{"formula": "LiAlSi", "sg": "F-43m", "xc": "HSE06, on r²SCAN+rVV10's cells", "HSE06 energy gap variation ΔEg upon 1% in-plane stretching [meV]": -91}